Crystal; Symmetry; System; Method; Result
AlB4N5; I-4; -3% uniaxial strain along [001]; HSE06+BSE; RI at 589 nm (incl. excitons) 2.168
PoBiBr; P3m1; -; r2SCAN+rVV10; cell volume per atom 35.8 Å³/atom
FeCo3; P4/mmm; -; r²SCAN; calculated bandgap energy 0.00 eV
PbS3; P21/m; at 1.5 GPa; r2SCAN+rVV10; "lattice parameter a 5.506 Å; unit cell dimension b 4.026 Å; lattice parameter c 8.947 Å; density 5.287 g/cm3; ⟨d_NN⟩ 2.287 Å"